Simulation summary

r2SCAN + Landauer transport gives boron at a Σ7 (321)[-111] symmetrical tilt grain boundary in body-centered cubic molybdenum (interstitial, 1.08 solute atoms/nm²) (remark: this method missed its lab check on pure metals' clean boundaries; may not be converged) a specific resistance added to the clean boundary's of -0.006 fΩ m², a specific resistance of 0.761 fΩ m², a mean electron reflection probability of 47.6 % and a Landauer conductance per area of 0.6253 ×10¹⁵ S/m².